First-principles data

Calculations on titanium disilicide (111) (Fddd)/cubic tantalum nitride (100) with r2SCAN+rVV10 yield an ideal work of separation (W_sep) of 1.82 J/m^2, a minimum atom–atom distance between film and substrate of 2.03 Å and a contact potential difference Φ(TiSi2) − Φ(TaN) of 1.50 eV.
Calculations on the BaMg2P2 (10-11)/cubic strontium zirconate (110) heterojunction, coincidence cell 2 with r2SCAN+rVV10 with HSE06 band edges yield a VBO (BaMg2P2 − SrZrO3) of 2.72 eV and a CBO (BaMg2P2 − SrZrO3) of -0.377 eV.
With HSE06 with r2SCAN's spin-orbit shift, we obtain for monolayer W0.25Mo0.75S2 stacked on monolayer PtSeS a theoretical bandgap of PtSeS of 2.11 eV and a theoretical bandgap of W0.25Mo0.75S2 of 2.06 eV.
With r2SCAN+rVV10 with HSE06 band edges, we obtain for P6/mmm MgB2(10-11) on I4/mmm Na2HgO2(110) (remark: this method failed a lab check: a barrier's change between two metals on one substrate) an n-type Schottky barrier height of -0.0589 eV and a p-type Schottky barrier height of 2.85 eV.
Calculations on platinum (100)/calcium zirconate (100), coincidence cell 4 with r2SCAN+rVV10 yield a minimum atom–atom distance between film and substrate of 2.04 Å and an interface dipole of 1.48 eV.
Calculations on lanthanum scandate (001)/CsS (011) with r2SCAN+rVV10 yield an ideal work of separation (W_sep) of 0.494 J/m^2, a minimum atom–atom distance between film and substrate of 2.82 Å and an interface dipole of 1.65 eV.
Calculations on chromium (111)/cesium hexachloroplumbate(IV) (111) with r2SCAN+rVV10 yield a minimum atom–atom distance between film and substrate of 2.41 Å and an interface dipole of -1.11 eV.
With r2SCAN+rVV10 with HSE06 band edges, we obtain for the LaAsTe (100)/tin monoxide (001) heterojunction a VBO (LaAsTe − SnO) of 0.313 eV and a CBO (LaAsTe − SnO) of 0.525 eV.
With r2SCAN+rVV10 with HSE06 band edges, we obtain for the tin disulfide (0001)/gallium fluoride (0001) heterojunction a VBO (SnS2 − GaF3) of 6.18 eV and a CBO (SnS2 − GaF3) of 0.706 eV.
With r2SCAN+rVV10, we obtain for Cmcm TiSi2(021) on R-3m Ca2AsI(0001) (remark: this method failed a lab check: work of separation) an ideal work of separation (W_sep) of 0.154 J/m^2.
With r2SCAN+rVV10 with HSE06 band edges, we obtain for Pca21 CoAsS(010) on Pm-3m SrTiO3(100) a VBO (CoAsS − SrTiO3) of 0.532 eV and a CBO (CoAsS − SrTiO3) of -1.02 eV.
Calculations on monoclinic MgB2O4 [C2/c] with HSE06 yield a theoretical direct gap Eg^dir of 9.00 eV.
Calculations on a nickel germanide contact on SiGe (100) with r2SCAN yield an interface energy per unit area of 1.16 J/m^2.
Calculations on Fm-3m KI(110) on Fd-3m Si(111), fit 4 with r2SCAN+rVV10 yield a minimum atom–atom distance between film and substrate of 2.65 Å.
Calculations on β-Al0.25In0.25Ga1.5O3/β-Ga0.5Al1.5O3, coherently strained to (001)-oriented β-Al0.5Ga1.5O3 with a dielectric-dependent hybrid + SOC yield a CBO (β-Ga0.5Al1.5O3 − β-Al0.25In0.25Ga1.5O3) of 1.29 eV, a theoretical bandgap of β-Al0.25In0.25Ga1.5O3 of 5.11 eV and a theoretical bandgap of β-Ga0.5Al1.5O3 of 6.75 eV.
With r2SCAN+rVV10, we obtain for Mn2Au (110)/RbSmSe2 (10-14) a minimum atom–atom distance between film and substrate of 2.75 Å and an interface dipole of 1.67 eV.
Calculations on the hafnium trisulfide (001)/aluminum antimonide (110) heterojunction with r2SCAN+rVV10 with HSE06 band edges yield a VBO (HfS3 − AlSb) of -0.733 eV and a CBO (HfS3 − AlSb) of -0.349 eV.
Calculations on platinum(II) sulfide (100)/magnesium iodide (0001) with r2SCAN+rVV10 yield an ideal work of separation (W_sep) of 0.469 J/m^2, a minimum atom–atom distance between film and substrate of 2.74 Å and an interface dipole of 1.35 eV.
Calculations on Pnnm PtO2(010) on Pnma YCrO3(100), fit 3 with r2SCAN+rVV10 yield an ideal work of separation (W_sep) of 2.96 J/m^2, a minimum atom–atom distance between film and substrate of 1.90 Å and an interface dipole of 2.83 eV.
Calculations on I4/mcm Hf2Si(211) on R-3m RbSmS2(0001) with r2SCAN+rVV10 (remark: this method failed a lab check: work of separation) yield an ideal work of separation (W_sep) of 0.271 J/m^2.
With r2SCAN+rVV10 with HSE06 band edges, we obtain for Bi2TeO6 (010) with a SrPd2 (100) overlayer (remark: this method failed a lab check: a barrier's change between two metals on one substrate) an n-type Schottky barrier height of 0.509 eV and a p-type Schottky barrier height of 2.46 eV.
Calculations on Fm-3m Pt(111) on P63/mmc Ti(0001), fit 2 with r2SCAN+rVV10 yield an ideal work of separation (W_sep) of 6.44 J/m^2, a minimum atom–atom distance between film and substrate of 2.40 Å and a contact potential difference Φ(Pt) − Φ(Ti) of 1.13 eV.
Calculations on a ruthenium contact on germanium (111) with r2SCAN with HSE06 band edges yield an n-type Schottky barrier height of 0.472 eV and a p-type Schottky barrier height of 0.180 eV. In the lab, Ru on Ge shows a Schottky barrier for electrons of 0.38 eV (300 K, n-type).
Calculations on Sm on InAs(110) with r2SCAN with HSE06 band edges (remark: this method failed a lab check: a barrier's change between two contacts on one III–V crystal; this method failed a lab check: a barrier's change between two nitrides or other such compounds on Si or Ge; 4f levels left out) yield an n-type Schottky barrier height of -0.601 eV and a p-type Schottky barrier height of 0.850 eV.
With r2SCAN+rVV10 with HSE06 band edges, we obtain for the Ga2AsP (001) [zincblende (100)]/Y2MoO6 (100) heterojunction a VBO (Ga2AsP − Y2MoO6) of 2.68 eV and a CBO (Ga2AsP − Y2MoO6) of 1.11 eV.
With r2SCAN+rVV10 with HSE06 band edges, we obtain for the BaCu2Se2 (100)/silver aluminum selenide (110) heterojunction a VBO (BaCu2Se2 − AgAlSe2) of 0.598 eV and a CBO (BaCu2Se2 − AgAlSe2) of -0.0244 eV.
With r2SCAN+rVV10, we obtain for c-BN (110)/rubidium hydride (110), coincidence cell 2 an ideal work of separation (W_sep) of 0.772 J/m^2, a minimum atom–atom distance between film and substrate of 1.22 Å and an interface dipole of 2.29 eV.
Calculations on Ga0.25In0.75As/Al0.75In0.25As, coherently strained to (001)-oriented InP with HSE06 + SOC yield a CBO (Al0.75In0.25As − Ga0.25In0.75As) of 0.929 eV, a VBO (Ga0.25In0.75As − Al0.75In0.25As) of 0.376 eV, a theoretical bandgap of Ga0.25In0.75As of 0.448 eV and a theoretical bandgap of Al0.75In0.25As of 1.75 eV.
With HSE06 + SOC, we obtain for zinc selenide/aluminum arsenide, coherently strained to (110)-oriented GaAs (remark: this method failed a lab check: barrier for electrons) a CBO (AlAs − ZnSe) of 0.173 eV.
Calculations on Yb3Si5 (10-10)/SrIn2P2 (0001) with r2SCAN+rVV10 yield a minimum atom–atom distance between film and substrate of 2.61 Å and an interface dipole of -0.962 eV.
With r2SCAN+rVV10, we obtain for I4/mmm Y2BiO2(103) on Fddd TiSi2(010), fit 3 an ideal work of separation (W_sep) of 1.39 J/m^2, a minimum atom–atom distance between film and substrate of 1.98 Å and a contact potential difference Φ(Y2BiO2) − Φ(TiSi2) of -0.906 eV.
With r2SCAN, we obtain for TiW [Cmmm] a minimum matching area on AlN(0001) within 2% lattice mismatch of 42 Å² and an epitaxial strain on AlN(0001) (best simple match) of 15.3 %.